gas-phase reaction S(NMe2) → S + NMe2 | ωB97M-V//PBE0-D3(BJ) (remark: not checked against measurements) | bond dissociation enthalpy (BDE) at 298 K: 321.0 kJ mol⁻¹ | Gibbs free energy of reaction at 298 K and 1 bar: 281 kJ mol⁻¹ | Gibbs free energy of reaction at 500 K and 1 bar: 254 kJ mol⁻¹ | Gibbs free energy of reaction at 700 K and 1 bar: 226 kJ mol⁻¹
otherwise H-passivated (110) surface of Ge, band of the antisymmetric Si-H stretch of SiH3 bonded to Si (one mode per cell) at the reacting site after the step Si2H6(g) → Si2H5* + H* (at two bonded surface atoms (bare Ge and bare Ge)), cell area 1.4 nm² | GGA-PBEsol (remark: not checked against measurements; the product may have lower forms) | per-cell infrared absorption intensity for light polarized normal to the surface: 0.3 km/mol